Calculated properties

| Crystal | Space group | Case | Functional | Remark | Result |
|---|---|---|---|---|---|
| Rh | Fm-3m | vacancy-mediated jump of one Zn solute atom into an adjacent vacant Rh site, jump distance 2.69 Å, fractional displacement (0, 0.5, 0.5) | PBEsol | not checked against measurements | energy barrier 0.70 eV |
| W | Im-3m | vacancy-mediated jump of one Pt solute atom into an adjacent vacant W site, jump distance 2.74 Å, fractional displacement (0.5, 0.5, 0.5) | PBEsol | not checked against measurements | energy barrier 0.88 eV |
| Nb | Im-3m | vacancy-mediated jump of one Re solute atom into an adjacent vacant Nb site, jump distance 2.86 Å, fractional displacement (0.5, 0.5, 0.5) | r²SCAN | not checked against measurements | energy barrier 1.48 eV |
| Ru | P6$_3$/mmc | vacancy-mediated jump of one Re solute atom into an adjacent vacant Ru site, jump distance 2.7 Å, fractional displacement (1, 1, 0) | RPBE | not checked against measurements | energy barrier 2.35 eV |
| Al | Fm-3m | vacancy-mediated jump of one Pt solute atom into an adjacent vacant Al site, jump distance 2.83 Å, fractional displacement (0, 0.5, 0.5) | PBEsol | not checked against measurements | energy barrier 0.97 eV |
| Ir | Fm-3m | jump of one solute Re atom into a neighboring Ir vacancy, 2.72 Å jump with fractional vector 0, 0.5, 0.5 | PBEsol | not checked against measurements; not relaxed in its magnetic state | energy barrier 3.52 eV |
| Al$_5$W | P6$_3$22 | vacancy-mediated Al self-diffusion jump, Al(2b) → Al(2d) jump, 2.81 Å, fractional vector (0.33, 0.67, 0) | PBEsol | not checked against measurements | energy barrier 0.39 eV; energy barrier of the reverse jump 0.54 eV |
| Ag | Fm-3m | vacancy-mediated jump of one Ru solute atom into an adjacent vacant Ag site, jump distance 2.9 Å, fractional displacement (0, 0.5, 0.5) | RPBE | not checked against measurements; sensitive to the k-points; not relaxed in its magnetic state | energy barrier 0.89 eV |
| Al$_3$Ir | P6$_3$/mmc | vacancy-mediated Al self-diffusion jump, Al(2b) → Al(4f) jump, 2.8 Å, fractional vector (0.67, 0.33, -0.17) | RPBE | not checked against measurements; the lattice has imaginary phonons in one or more functionals; the jump passes through an intermediate minimum | energy barrier 0.92 eV; energy barrier of the reverse jump 0.02 eV |
| TiSi | Pnma | vacancy-mediated Ti self-diffusion jump, jump distance 3.19 Å, fractional displacement (-0.35, 0.5, 0.26) | r²SCAN | not checked against measurements | energy barrier 3.03 eV |
| PtAl | P2$_1$3 | vacancy-mediated Pt self-diffusion jump, jump distance 3.02 Å, fractional displacement (0.19, -0.31, 0.5) | r²SCAN | not checked against measurements | energy barrier 2.38 eV |
| Ni$_5$Al$_3$ | Cmmm | vacancy-mediated Al self-diffusion jump, migration between symmetry-equivalent Al sites at Wyckoff position 4j, jump length 3.28 Å, vector (0, -0.44, 0) in lattice coordinates, a < b setting | r²SCAN | not checked against measurements | energy barrier 3.17 eV |